Computed values

- orthorhombic Ba<sub>2</sub>SiO<sub>4</sub> [Pnma], silicon-site iron, on 1 of 4 sublattice sites: DFT (PBEsol) ΔE<sub>sub</sub> 5.9 eV
- MgSc2TaN4 [P2/m], neutral N vacancy (next to 2 Mg, 3 Sc and 1 Ta), 32-atom cell, from the pure elements: r2SCAN+SOC energy of formation 4.1 eV
- TaMoNiAl [F-43m]: HISS compression modulus 209 GPa
- intermetallic Hf<sub>2</sub>Ir [I4/mmm]: MACE-MPA-0 (machine-learned potential) softest optical mode frequency at q = 0 (negative if unstable) 93.95 cm^-1
- FeB [Cmcm]: MS-B86bl calculated E<sub>g</sub> 0.0 eV; vs experimental value: FeB (Pnma): band gap = 0 eV (a metal, no gap)
- Cd<sub>3</sub>AsI<sub>3</sub> [Pm], cadmium-site aluminum (site 3 of 3), on 1 of 12 sublattice sites: r2SCAN+SOC calculated maximum bandgap in the neighbourhood of the Fermi energy 1.440 eV, calculated electronic gap between occupied and empty levels 0.000 eV
- Ti<sub>6</sub>Ge<sub>2</sub>Si [P31m], silicon-site antimony, on 1 of 6 sublattice sites: r2SCAN+SOC electronic density of states near the Fermi level (within about 0.4 eV) 0.633 states/eV per atom
- ZrTi<sub>3</sub>Pt<sub>4</sub>Si<sub>4</sub> (zirconium titanium platinum silicide) [Pm], neutral vacancy on the titanium sublattice (site 2 of 3), 24-site supercell: optB88-vdW electronic density of states near the Fermi level (within about 0.4 eV) 0.559 states/eV per atom
- ZrNb<sub>5</sub>N<sub>6</sub> (zirconium niobium nitride) [P-6m2], nitrogen-site oxygen (site 1 of 3), on 1 of 24 sublattice sites: DFT (r2SCAN) electronic density of states near the Fermi level (within about 0.4 eV) 0.240 states/eV per atom
- Nb<sub>2</sub>CrRuN<sub>2</sub> (niobium chromium ruthenium nitride) [P4mm], neutral ruthenium-on-chromium antisite, 24-site supercell: DFT (r2SCAN) avg. 1NN radial relaxation around the defect (+ outward, − inward) 0.044 angstrom, maximum displacement of a host atom from its unrelaxed position 0.092 angstrom
- Zn2WO4 [C2/c], (001) surface, 10.8 Å film: HISS (remark: doubtful: the cells may differ in a second way, such as a distortion that only some of them made, so their differences needn't come from the stated change) calculated E<sub>g</sub> 2.7 eV
- ZrPo [P6<sub>3</sub>/mmc], (10-10) surface plane, 6.5 Å slab: DFT (PBEsol) workfunction 3.6 eV
- Ta3NbC2N2 [P-6m2], (11-20) surface, 7.4 Å film: DFT (r2SCAN) workfunction 4.4 eV
- ZnCu<sub>2</sub>GeTe<sub>4</sub> [I-42m], zinc-site beryllium, on 1 of 5 sublattice sites: SOGGA calculated electronic gap between occupied and empty levels 0.000 eV
- HfZr4C4 [I4/m], neutral Zr vacancy, 36-atom cell: r2SCAN+SOC electronic density of states near the Fermi level (within about 0.4 eV) 0.280 states/eV per atom
- Sr<sub>4</sub>SbBr<sub>5</sub> [C2/m]: DFT (PBEsol) compression modulus 14 GPa
- Zr4CoAg [P4/mcc]: MACE-MPA-0 (machine-learned potential) heat of formation -0.1 eV per atom
- Co3Si [Cmcm], (001) surface, 10.9 Å film: r2SCAN+rVV10 (remark: doubtful: it includes the strain energy of another functional's geometry) surface energy 2.7 J m⁻²
- VSnSe<sub>4</sub> (vanadium tin selenide), selenium-site sulfur (next to 2 Sn and 1 V) in a sheet, 6.25% S doping: mBEEF electronic density of states near the Fermi level (within about 0.4 eV) 0.358 states/eV per atom, spin polarization P close to the Fermi level 51.24 %, cell spin magnetic moment 4.446 μ_B, largest atomic spin magnetic moment 1.601 μ_B
- intermetallic Y<sub>3</sub>VPd<sub>12</sub> [P4/mmm], neutral boron interstitial defect, pure-element reservoirs, 32-atom supercell: DFT (PBEsol) energy of formation -1.3 eV
- 6R-TaS2 [R3m]: DFT (r2SCAN) electronic density of states near the Fermi level (within about 0.4 eV) 0.510 states/eV per atom
- Ga<sub>3</sub>AlAs<sub>4</sub> (gallium aluminum arsenide) [R3m], neutral gallium-on-aluminum antisite (site 2 of 2), pure-element reservoirs, 48-atom supercell: PET-OMAD-S (machine-learned potential) energy of formation 0.2 eV
- VMn2Se3 [Pm], neutral Mn interstitial, 24-atom cell, from the pure elements: rVV10 energy of formation 0.8 eV
- Rb<sub>2</sub>RuI<sub>6</sub> (rubidium ruthenium iodide) [Fm-3m]: MACE-MPA-0 (machine-learned potential) compression modulus 8 GPa
- Na<sub>4</sub>Rb<sub>2</sub>AsP [Pmm2]: hybrid DFT (HSE06) calculated E<sub>g</sub> 0.7 eV
- Sc2SbS [R-3m]: SevenNet-l3i5 (machine-learned potential) (remark: without LO-TO splitting) top zone-centre optical mode 315 cm^-1
- Al<sub>8</sub>Cs<sub>8</sub>AsTe<sub>15</sub> [P1]: HSE12s calculated maximum bandgap in the neighbourhood of the Fermi energy 1.554 eV, calculated electronic gap between occupied and empty levels 1.380 eV, largest atomic spin magnetic moment 0.419 μ_B
- Zr<sub>3</sub>SiS<sub>8</sub> [P-3m1]: rVV10 mean atomic volume 22 Å³ per atom
- Mo<sub>3</sub>MnGa<sub>2</sub>C<sub>2</sub> (molybdenum manganese gallium carbide) [P3m1], neutral nitrogen interstitial defect, 32-site supercell: DFT (PBEsol) electronic density of states near the Fermi level (within about 0.4 eV) 0.564 states/eV per atom, spin polarization P close to the Fermi level -6.91 %, cell spin magnetic moment 5.555 μ_B, largest atomic spin magnetic moment 1.380 μ_B
- MnRhP (manganese rhodium phosphide) [Pnma], (010) surface plane, 5.4 Å slab: hybrid DFT (HSE06) (remark: doubtful: the result may owe much to the strain of another method's geometry) magnetic moment per atom 1.2 μB/atom
- Na<sub>2</sub>HgF<sub>4</sub> (sodium mercury fluoride) [C2/m]: SevenNet-0 (machine-learned potential) heat of formation -2.1 eV per atom
- intermetallic Ca<sub>2</sub>Pd<sub>3</sub>, (110) film, t ≈ 9 Å, outermost Ca atoms replaced with Sr: DFT (PBEsol) calculated E<sub>g</sub> 0.0 eV